Computed values

SOGGA predicts that W4PtCuAl10 [I4/mmm] has a density of states within about 0.4 eV of the Fermi level of 0.351 states/eV per atom.
CAM-B3LYP gives a neutral indium-on-gallium antisite defect (InGa) (next to 2 As and 2 Sb) in In5Ga2AsSb6 [#1] (cell size N_atoms = 28) a calculated widest gap near the Fermi level of 2.326 eV and a calculated gap between filled and empty levels of 2.326 eV.
PET-OMat-S (machine-learned potential) gives a lutetium atom occupying a barium lattice site (LuBa) in Ruddlesden-Popper Ba2ZrO4 (sublattice concentration 1/10) a substitution energy of -0.33 eV.
MGGAC predicts that a neutral copper-on-silver antisite defect (CuAg) in AgCuZn2 [#119] (cell size N_atoms = 36) has a density of states within about 0.4 eV of the Fermi level of 0.212 states/eV per atom.
PBEsol gives the Fe6CoPt2Ni (110) surface [#99] (5.8 Å thin film) (remark: doubtful) a spin polarisation near the Fermi level of -57.91 %.
r2SCAN+rVV10 predicts that Se substituting for Cd in CdSiP2 [I-42d] (1 in 10) has a substitution energy of 2.26 eV.
HSE06 predicts that the (11-20) surface of Ba2SnTe3 [P-3m1] (9.5 Å film) has a surface energy of 0.35 J/m2.
PET-OMat-S (machine-learned potential) predicts that MgLa2N2 [#139] has a bulk modulus of 82 GPa.